At the r2SCAN level, aluminium nitride [P6₃mc, no. 186] (wurtzite, equibiaxial tensile strain in the (11-20) plane, out-of-plane stress relaxed) shows a distance between the Al-N neighbours that the load stretches most (at 0% biaxial strain) of 1.887 Å, a distance between the Al-N neighbours that the load stretches most (at 0.8% biaxial strain) of 1.896 Å, a distance between the Al-N neighbours that the load stretches most (at 2% biaxial strain) of 1.911 Å, a distance between the Al-N neighbours that the load stretches most (at 4% biaxial strain) of 1.940 Å, a distance between the Al-N neighbours that the load stretches most (at 6% biaxial strain) of 1.971 Å and a distance between the Al-N neighbours that the load stretches most (at 8% biaxial strain) of 2.006 Å.